First-principles data

3C-SiC in F4̄3m, N_C–V_C pair, 3C polytype, charge -1, Cs symmetry, atom: the defect's N, with 3 Si as neighbours / r2SCAN / largest eigenvalue of the on-site force-constant matrix (all other atoms held fixed): 26.3 eV/Å² / on-site force constant along the intermediate principal axis (all other atoms fixed): 25.8 eV/Å² / smallest eigenvalue of the on-site force-constant matrix with all other atoms held fixed: 10.7 eV/Å²